Computed values

formula, symmetry, case, method, work function Φ [eV]
α-Sr2VO4, "I4/mmm, tetragonal", "(001) face, film 19.2 angstroms in thickness", r²SCAN, 2.13
TiMoNH, R3m, "(11-20) surface, 4.4 Å film", LDA, 3.74